| compound | symmetry | case | functional | remark | result |
|---|---|---|---|---|---|
| adsorbate-free RuO2(110) | - | ordered monolayer of the amine C18H39N (R-NH2 → RNH2*, R = octadecyl), surface density 3.4 molecules per nm², 2 in each cell | BEEF-vdW on rev-vdW-DF2 geometries | not checked against measurements; r2SCAN+rVV10's magnetism here may be an artefact; without spin, though the layer may be magnetic | ΔE_rxn per molecule (vs uncoated surface + gas, negative if favourable) -2.50 eV |
| amorphous Al2O3 on amorphous InGaZnO4 | - | O vacancy with added H and F (charge +2; 0.6 Å into the amorphous InGaZnO4 from the interface; nearest its centre are F at 1.1 Å, Al at 1.8 Å and H at 2.1 Å) in a stack | PBEsol on HSE06 geometries | atoms' shifts narrowly missed their lab check; one small model of the interface; includes a wider rearrangement of the stack; an unsure alignment | change in initial-state In 3d binding energy caused by the defect at one atom 4.5 Å from its centre 0.25 eV |
| AlI3 on Al/Ni-terminated NiAl(110) with 3.0 Me-amd nm⁻² preadsorbed | - | 1.64 nm² cell, Me-amd: N,N'-dimethylacetamidinate | rev-vdW-DF2 | a pose with a barely broken bond is lower; an adsorbed state may be short-lived; it may split as it lands | max. Al-I bond length (adsorbate) 2.54 Å |
| ferroelectric orthorhombic HfO2 | - | N–F defect pair (N(O)–F(O)), charge +1, spin 1/2, on the O site with 3 Hf at a mean 2.10 Å and the O site with 3 Hf at a mean 2.10 Å, about C1 symmetry, nucleus: O with 4 Hf at 2.12 to 2.24 Å, 2.79 Å from the atom with the most spin | DD-PBE0 on HSE06 geometries | the electron may be partly the host's own | ¹⁷O hyperfine coupling (A_xx + A_yy + A_zz)/3 -9.37 MHz; electron–nuclear dipolar coupling constant T for ¹⁷O (A∥ = A_iso + 2T) -4.09 MHz; eQV_zz/h at the ¹⁷O nucleus -1.54 MHz; site spin magnetisation (Voronoi-cell integration) 0.024 electrons |
| the gas-phase ligand exchange WH(O)F3 + AlH3 → WH2(O)F2 + AlH2F | - | - | ωB97X-D3(BJ) (ωB97X-V for some structures) | - | S(TS) − S(separated reactants) at 298 K and 1 bar on the singlet spin surface -148.3 J/(mol K); zero-point energy correction to the activation enthalpy from separated reactants (singlet pathway) 11.4 kJ/mol |
| Nb-Al compound NbAl3 | I4/mmm, #139 | B trapped at a vacancy of Nb, B coordination: 4 Al + 1 Nb | DFT-r2SCAN | rough, from a coarse k-mesh | relaxation volume ΔV_rel 2.7 Å3 |
| In-Ga-O in the amorphous phase (In:Ga at. ratio 1:5) | - | Ga atom (with a share of the trapped electrons; neighbours O at 1.90, 1.91 and 1.95 Å; nearest metal Ga at 2.50 Å; 1.36 Å from the defect) at an O vacancy (charge 0; the missing O was bonded to 3 Ga; nearest metals Ga at 1.4 Å, Ga at 1.8 Å, Ga at 2.2 Å, Ga at 3.4 Å and Ga at 3.4 Å) | LAK ΔSCF on r²SCAN geometries | not checked against measurements; a learned potential made the glass | core-electron binding energy shift ΔCEBE of Ga 2p from the Ga mean in the defect-free film -0.47 eV |
| InAlP2 (space group P-4m2) in which Si replaces 6.25% of the Al atoms (6.8×10²⁰ cm⁻³) | - | ordered alloy, neutral dopants in a periodic supercell, undoped r2SCAN lattice parameters, without SOC | HSE06 on r²SCAN geometries | this method missed its lab check | optical effective mass of the undoped host in the rigid-band approximation at the same electron concentration 0.430 m_e; unscreened plasma energy of the undoped host in the rigid-band approximation at the same electron concentration 1.48 eV |
| α-Al2O3 | R-3c, #167 | Cl substituting for O, net magnetization 1 μB (q = 0), 0 μB (q = -1) | DFT-HSE06 | one charge is never the lowest (negative U) | acceptor level (-/0) above E_v 7.24 eV; acceptor level (-/0) below E_c 0.87 eV |
| amorphous In-Ga oxide (In:Ga = 3:1) | - | In atom (with a share of the trapped electrons; neighbours O at 2.24, 2.25, 2.30 and 2.33 Å; nearest metal In at 3.01 Å; 1.65 Å from the defect) at an O vacancy (charge 0; the missing O was bonded to 3 In and 1 Ga; nearest metals In at 1.7 Å, In at 2.0 Å, Ga at 2.4 Å, In at 2.7 Å and In at 3.6 Å) | DFT-r2SCAN | such values missed their lab check, which had only other elements; a learned potential made the glass | C_Q(¹¹⁵In) -211 MHz; η_Q 0.31 |
| Cu | Fm-3m | adsorbed atomic P on the (111) surface, unreconstructed, with the A step (close-packed, with a square microfacet), on the vicinal (557) surface with terraces 12.4 Å wide, one P per 7.6 Å of step, with P in the terrace's middle, in an hcp hollow, bonded to 3 Cu of the terrace | DFT-PBEsol | not checked against measurements | ΔE vs. lowest-energy terrace site 0.08 eV |
| La on Hf's site near the interface of amorphous HfO2 on amorphous InGaZn4O7 | - | 0.8 Å into the amorphous HfO2 from interface 1, at a site bonded to 5 O | DFT-r2SCAN | one site in one model; involves a charge at which the stack's own anions bond to each other; the same calculation in HSE06 missed its lab check | effective correlation energy U (negative for negative-U behavior), charge state 0 -0.73 eV |
| clean (110) facet of GaSb | - | etch step *SbH2 + *SbH → *Sb + SbH3(g) (SbH3 forming from SbH2 and a neighbouring SbH; once the site has reacted with 3 HBr), in-plane cell area of 1.58 nm² | rev-vdW-DF2//r²SCAN+rVV10 | not checked against measurements; a better way to the gas may need less; includes a rearrangement after desorption; other bonds change too | desorption energy of the gas-phase product 0.51 eV |
| EtSH adsorbed on bare tetragonal SrTiO3(001), TiO2-ended | - | adsorbed without dissociation, 0.83/nm² | HSE06-D3//r²SCAN+rVV10 | not checked against measurements; the real surface's reconstruction is left out | adsorption energy, negative when adsorption is favourable -1.18 eV |
| Ga-Zn-O in the amorphous phase (Ga:Zn at. ratio 5:1) | - | Ga atom (bonded to 6 O; 2.61 Å from the defect) at interstitial H (charge -1; as H on metal; nearest metals Ga at 1.6 Å, Ga at 2.3 Å, Ga at 2.6 Å, Ga at 3.0 Å and Ga at 3.2 Å) | HSE06 on r²SCAN geometries | such values missed their lab check; a learned potential made the glass; usually not the lowest form at this charge | ⁷¹Ga quadrupolar coupling constant C_Q 16.6 MHz |
| (101) surface of α-cristobalite SiO2 with 4.9 Q³ silanols/nm² | - | band of the bend of OH bonded to Hf and Si (one mode per cell) at the reacting site after the step O-HfCl3* + iPrOH → O-HfCl2(OiPr)* + HCl (earlier: HfCl4 binds at O-H and loses Cl as HCl), simulation cell of 1.6 nm² | DFT-PBEsol | not checked against measurements; another conformer than in r2SCAN+rVV10; the product may have lower forms; rough, from few k-points | total in-plane IR intensity per cell (both components added) 120 km/mol |